First-principles data

r²SCAN+rVV10 gives Ba3Hf2S7 (space group Cmmm) an electron mass parallel to the c-axis of 0.18 m₀ and an effective electron mass in the a direction of 0.20 m₀.
r²SCAN+rVV10 shifted to the HSE06 gap gives Rb2Li2CaBr6 (space group C2/m) an optical absorption edge at 1 μm⁻¹ (direct transitions only) of 5.69 eV, a calculated offset of the absorption onset above the band gap of 0.25 eV, an optical absorption edge at 10 μm⁻¹ (direct transitions only) of 6.44 eV, a coefficient of direct absorption for 589 nm light of 0.00 per μm and a theoretical maximum power conversion efficiency of a 0.5 μm thick solar cell from direct absorption of 0.0 %.
r²SCAN gives Y3IrSn3 (space group C2/m) a plasma frequency ωp of 2.47 eV, a √⟨v_F²⟩ of 3.07 ×10⁵ m/s, a figure of merit ρ0λ of 27.3 ×10⁻¹⁶ Ω m², a ħω_p,min of 1.90 eV, a maximum plasma energy ħω_p of 2.76 eV and a resistivity scaling figure of merit ρλ for the best axis of 20.3 ×10⁻¹⁶ Ω m².
r²SCAN+rVV10 predicts that C12H12Br6N6Re (space group P-1) has an electron effective mass along a direction 13° from [1−10] of 15 m₀ and an electron effective mass along a direction 13° from [11−1] of 17 m₀.
r²SCAN predicts that VCrIrAl (space group F-43m) has a cell volume per atom of 13 Å^3/atom.
r²SCAN+rVV10 shifted to the HSE06 gap predicts that CaSn3Cl8 (space group R-3m) has a static refractive index n(0) of 2.04, an ε∞ of 4.15, a RI at 589 nm of 2.12, a long-wavelength Δn of 0.116, a birefringence Δn at 589 nm of 0.122 and an Abbe's number of 18.
r²SCAN predicts that In6GaSn (space group P-1) has a plasma frequency ωp of 8.59 eV, a √⟨v_F²⟩ of 13.3 ×10⁵ m/s, a figure of merit ρ0λ of 9.27 ×10⁻¹⁶ Ω m², a ħω_p,min of 8.05 eV, a maximum plasma energy ħω_p of 9.03 eV and a resistivity scaling figure of merit ρλ for the best axis of 8.42 ×10⁻¹⁶ Ω m².
r²SCAN predicts that HfNiZnAl (space group F-43m) has an unscreened intraband plasma energy of 5.28 eV, a lowest-energy plasmon of 16.23 eV, an interband absorption onset energy of 0.79 eV, a solar absorptance of an opaque sample of 47 %, a luminous transmittance of a 10 nm thick film of 33 % and an average interband ε₂ between 800 and 2500 nm of 14.
r²SCAN predicts that FeCo14Ni (space group Amm2) has a Fe-site Vzz of 0.85 ×10²¹ V/m², a Fe quadrupolar asymmetry parameter ηQ of 0.29, a Ni-site Vzz of 1.67 ×10²¹ V/m², a Ni quadrupolar asymmetry parameter ηQ of 0.02, a Ni quadrupolar coupling constant CQ (absolute value) of 6.53 MHz and a highest nuclear quadrupole resonance frequency of nickel of 3.27 MHz.
r²SCAN gives hcp Tm (space group P63/mmc) a number of electrons outside the atoms per formula unit of 0.04.
r²SCAN gives KNaEuTaO5 (space group P4/nmm) a shear elastic modulus of 42.1 GPa, a Young's modulus (Y) of 108 GPa, a Poisson's ratio (μ) of 0.28, a ρ_calc of 5.95 g/cm^3, a K of 81.7 GPa and a universal anisotropy index (5G_V/GR + KV/KR − 6) of 0.66.
r²SCAN predicts that Sc4Pt5Al (space group P4/mmm) has a Bader partial charge averaged over Sc sites of 1.69 e, a Bader partial charge averaged over Pt sites of -1.74 e and a Bader partial charge averaged over Al sites of 1.96 e.